DFT results

Calculations on gaseous Zn(NHtBu)2 (name: bis(tert-butylamido)zinc) with ωB97M-V//ωB97X-D3(BJ) (remark: the ion is at best metastable) yield a Zn 4s character of the excess-electron orbital in the relaxed anion of 43 %, a N 2p character of the excess-electron orbital in the relaxed anion of 14 %, a N 2s character of the excess-electron orbital in the relaxed anion of 5 %, a fraction of the relaxed anion's excess-electron orbital outside the occupied free-atom shells of 32 % and a r.m.s. radius of the attached electron's orbital in the geometry-optimised anion of 2.4 Å.

Calculations on gaseous ZnEtCl (name: chloro(ethyl)zinc) with ωB97M-V//ωB97X-D3(BJ) yield a Zn 4s character of the excess-electron orbital in the relaxed anion of 45 %, a C 2p character of the excess-electron orbital in the relaxed anion of 14 %, a Cl 3p character of the excess-electron orbital in the relaxed anion of 6 %, a C 2s character of the excess-electron orbital in the relaxed anion of 5 %, a fraction of the relaxed anion's excess-electron orbital outside the occupied free-atom shells of 27 % and a r.m.s. radius of the attached electron's orbital in the geometry-optimised anion of 2.3 Å.

Calculations on gaseous ZnMe(NCO) (name: (isocyanato)(methyl)zinc) with ωB97M-V//ωB97X-D3(BJ) yield a Zn 4s character of the excess-electron orbital in the relaxed anion of 47 %, a C 2p character of the excess-electron orbital in the relaxed anion of 13 %, a C 2s character of the excess-electron orbital in the relaxed anion of 5 %, a fraction of the relaxed anion's excess-electron orbital outside the occupied free-atom shells of 29 % and a r.m.s. radius of the attached electron's orbital in the geometry-optimised anion of 2.3 Å.

With ωB97M-V//ωB97X-D3(BJ), we obtain for gaseous ZnI2 (name: zinc diiodide) a Zn 4s character of the excess-electron orbital in the relaxed anion of 50 %, an I 5p character of the excess-electron orbital in the relaxed anion of 33 %, a fraction of the relaxed anion's excess-electron orbital outside the occupied free-atom shells of 14 % and a r.m.s. radius of the attached electron's orbital in the geometry-optimised anion of 2.4 Å.